Simulation summary

We ran RPA@r²SCAN on V$_3$CrB$_2$ in Fmm2, No. 42 (remark: doubtful: the cell and its end members may not have kept one structure) and found that its enthalpy of mixing ΔH$_{mix}$ from the I4/mcm end members Cr$_2$B and V$_2$B is -3.044 meV per atom.